Computed values

[r2SCAN+rVV10] RbLuS2 (R-3m, No. 166): wavenumber of the softest optical phonon = 75 1/cm, phonon ω_max = 301 1/cm
[r2SCAN+D4] NbVO5 (Pmn21): wavenumber of the softest optical phonon = 38 1/cm, maximum phonon frequency ω_max at Γ (with NAC) = 1062 1/cm, total bandwidth of hyperbolic dispersion = 745 1/cm, ω_min of the polar optical modes = 78 1/cm
[r2SCAN+rVV10] CaCd2Sb2 (P-3m1): wavenumber of the softest optical phonon = 49 1/cm, maximum phonon frequency ω_max at Γ (with NAC) = 194 1/cm, frequency of Ca vibrating in phase with its periodic images = 150 1/cm
[r2SCAN+rVV10] BeBrCl (Cmmm, No. 65): wavenumber of the softest optical phonon = 27 1/cm, maximum phonon frequency ω_max at Γ (with NAC) = 650 1/cm, total bandwidth of hyperbolic dispersion = 192 1/cm, ω_min of the polar optical modes = 410 1/cm